Simulation summary

At the GGA-PBEsol level, Mn2CrGeS6 (space group No. 146) (+3% uniaxial strain along [0001]) shows a net magnetic moment μ of 0.60 μB/atom. At the SCAN+rVV10 level, BaVO2H (space group No. 123) shows a net magnetic moment μ of 0.40 μB/atom. According to HSE, Co3Al2Se6 (space group No. 146) has a net magnetic moment μ of 0.82 μB/atom. At the DFT-LDA level, MnZn (space group P4/mmm) shows a net magnetic moment μ of 1.52 μB/atom. According to DFT-LDA, alpha-oxygen (O) (at 4.5 GPa) has a net magnetic moment μ of 1.00 μB/atom. According to r²SCAN, FePd8 (space group No. 139) (on the lattice of FeCo8) has a net magnetic moment μ of 0.63 μB/atom. According to r2SCAN+D3(BJ), PtCuF4 (space group No. 71) (+3% uniaxial strain along [100]) has a net magnetic moment μ of 0.11 μB/atom. According to GGA-PBEsol, CrAu5 (space group No. 6) has a net magnetic moment μ of 0.00 μB/atom. At the GGA-PBEsol level, SrFeBi2O6 (space group R3) (+3% uniaxial strain along [0001], other dimensions held) shows a net magnetic moment μ of 0.40 μB/atom. At the SCAN level, NiCrSb2 (space group No. 194) (remark: not the ground state) shows a net magnetic moment μ of 0.97 μB/atom. At the MS0 level, MnB4 (manganese tetraboride) (space group No. 58) (+3% biaxial strain in the (100) plane) shows a net magnetic moment μ of 0.13 μB/atom. At the HSE06+D3(BJ) level, V4Se7S (space group No. 156) (spins ferromagnetic) shows a net magnetic moment μ of 0.38 μB/atom.